Compound, Space group, Functional, Result
Sr3ScNb2O9, P-3m1, DFT (r2SCAN), zz component of the Sc electric-field-gradient tensor in its principal axis system -0.27 ×10²¹ V/m²; EFG asymmetry parameter η at the Sc site 0.00; unsigned quadrupole coupling constant (QCC) of Sc 1.44 MHz; maximum scandium nuclear quadrupole resonance (NQR) frequency 0.309 MHz; zz component of the Nb electric-field-gradient tensor in its principal axis system 0.18 ×10²¹ V/m²; EFG asymmetry parameter η at the Nb site 0.00
AuCu3Y4, Pmm2, DFT (r2SCAN), mean atomic volume 22 Å³/atom
Rh2Co2YB4, P42mc, DFT (r2SCAN), zz component of the Rh electric-field-gradient tensor in its principal axis system -3.15 ×10²¹ V/m²; EFG asymmetry parameter η at the Rh site 0.75
Mo2VTa3, P4/mmm, DFT (r2SCAN), DOS at the Fermi level 0.82 per eV per atom
Cr2P2O7, C2/m, r²SCAN+U, zz component of the Cr electric-field-gradient tensor in its principal axis system -2.92 ×10²¹ V/m²; EFG asymmetry parameter η at the Cr site 0.38; unsigned quadrupole coupling constant (QCC) of Cr 10.6 MHz; maximum chromium nuclear quadrupole resonance (NQR) frequency 5.42 MHz; zz component of the P electric-field-gradient tensor in its principal axis system 6.50 ×10²¹ V/m²; EFG asymmetry parameter η at the P site 0.27
Sr2GeSb2, P21/c, r²SCAN+rVV10, mean net atomic charge of Sr from Bader analysis 1.40 e; mean net atomic charge of Ge from Bader analysis -0.33 e; mean net atomic charge of Sb from Bader analysis -1.24 e
PaPb2K3S6, C2/m, r²SCAN+rVV10, average Bader volume of K 21.2 Å^3; average Bader volume of Pb 25.1 Å^3; average Bader volume of Pa 19.0 Å^3; average Bader volume of S 32.8 Å^3
Pd5IrZr6, Immm, DFT (r2SCAN), wavelength of the reflectance dip 420 nm; reflectivity at the dip wavelength 30 %
InCuTl2F6, Fm-3m, DFT (r2SCAN), distance to the convex hull 75 meV/atom; cohesive energy per atom 3.70 eV/atom; density 7.41 g/cc; DFT+SOC formation energy -2.091 eV/atom
Ir5RuV4, P4/mmm, DFT (r2SCAN), minimum V–Ir interatomic distance 2.65 Å; minimum Ru–Ir interatomic distance 2.70 Å
C5H6Br2N2, Cmce, r²SCAN+rVV10, first-order pressure coefficient of the electronic gap -19.6 meV/GPa; calculated dE_g/d ln V 0.26 eV; calculated direct-gap volume deformation potential aV 0.22 eV; B 13.3 GPa
Ca3SmSb3, Cc, r²SCAN+rVV10, hole mass along the b-axis 0.22 m₀; valence-band hole effective mass at an angle of 2° to the reciprocal axis c* 0.28 m₀; mh at 2° to [100] 0.33 m₀
FeN4H10S2O8, P-1, r²SCAN+U+rVV10, density of states effective mass for electrons 21 m₀; CB effective density of states at 300 K 2.3e+21 cm⁻³; E(next same-spin CB) − E(lowest CB) 0.19 eV; density-of-states mass md* for holes 25 m₀; effective DOS Nv (T = 300 K) 3.1e+21 cm⁻³; valence-band separation Ev1 − Ev2 within the VBM spin channel 0.68 eV
Rb2PuTa3O12, R-3m, r²SCAN+U, minimum Ta–O interatomic distance 1.95 Å; minimum Pu–O interatomic distance 1.99 Å; minimum Rb–O interatomic distance 3.14 Å
AmFe2Ra3O9, P-3m1, r²SCAN+U, minimum Fe–O interatomic distance 1.99 Å; minimum Am–O interatomic distance 2.09 Å; minimum Ra–O interatomic distance 2.90 Å
C26H8F2N4S4, P-1, r²SCAN+rVV10, minimum C–H interatomic distance 1.08 Å; minimum C–N interatomic distance 1.16 Å; minimum C–F interatomic distance 1.33 Å; shortest C–C distance 1.35 Å; minimum C–S interatomic distance 1.72 Å
ZrBr4, C2/c, r²SCAN+rVV10, mean atomic volume 32 Å³/atom
TiCuPSe5, P-1, r²SCAN+rVV10, stiffness coefficient c44 8.0 GPa; stiffness coefficient c55 16.6 GPa; stiffness coefficient c66 5.0 GPa; stiffness coefficient c14 1.6 GPa; stiffness coefficient c15 0.1 GPa; stiffness coefficient c16 0.6 GPa
RhNiSc6, I4/mmm, DFT (r2SCAN), wavelength of the reflectance dip 390 nm; reflectivity at the dip wavelength 37 %
Pd9AlSn2, P4/mmm, DFT (r2SCAN), ρ × λ (worst axis) 16.4 ×10⁻¹⁶ Ω m²
Ta2V4C3P3, C2/c, DFT (r2SCAN), minimum V–C interatomic distance 2.07 Å; minimum Ta–C interatomic distance 2.14 Å; minimum V–P interatomic distance 2.44 Å
MnPdRhO6, P-31c, DFT (r2SCAN), DOS at the Fermi level 0.29 per eV per atom
Sc3Mg2Cu, P4/mmm, DFT (r2SCAN), Sc 3d contribution to N(EF) in states per eV per Sc atom 0.89; Cu 3d contribution to N(EF) in states per eV per Cu atom 0.15
Al2AuMg6, P-62m, DFT (r2SCAN), CIELAB lightness L* 92; a* value 0.00; b* value -1; metric chroma C*ab 1
La3TlRb4S8, R-3m, r²SCAN+rVV10 shifted to the HSE06 gap, n∞ 2.32; high-frequency relative permittivity 5.37; index of refraction at 589 nm 2.44; optical birefringence (λ → ∞) 0.186; birefringence Δn at 589 nm 0.166; optical absorption edge at 1 μm⁻¹ (direct transitions only) 1.34 eV
Zn3PdBa, Cmcm, DFT (r2SCAN), unscreened plasma energy of the conduction electrons 3.78 eV; smallest eigenvalue of the unscreened plasma frequency tensor 2.99 eV; lowest-energy plasmon 10.20 eV; plasmonic quality factor −ε1/ε2 at 633 nm 0.47; αs (opaque sample) 36 %; light transmittance τv of a 10 nm layer 27 %
C15H12ClNO5, P-1, r²SCAN+rVV10, mean net atomic charge of C from Bader analysis 0.19 e; mean net atomic charge of H from Bader analysis 0.13 e; mean net atomic charge of O from Bader analysis -0.93 e; mean net atomic charge of N from Bader analysis 0.39 e; mean net atomic charge of Cl from Bader analysis -0.18 e
CaFr2Te2, Ibam, r²SCAN+rVV10, minimum Ca–Te interatomic distance 3.04 Å; minimum Fr–Te interatomic distance 3.87 Å
Pd8Sn2Bi, Immm, DFT (r2SCAN), formation energy from the elements -0.4 eV/atom
BiLa8Sb5, I-4, r²SCAN+rVV10, ρ × λ (worst axis) 30.5 ×10⁻¹⁶ Ω m²; spin polarization of the current -3 %
FeMg2Na2H8, Pbam, DFT (r2SCAN), "Pugh's ductility index (B/G) 1.31; speed of longitudinal sound waves 6.62 km s⁻¹; shear wave velocity 4.07 km s⁻¹; Debye velocity 4.49 km s⁻¹; ΘD 626 K; κph,min 1.8 W/mK"
Mn3OF5, P1, r²SCAN+U, mh* (8° from b) 13 m₀; mh at 11° to [100] 33 m₀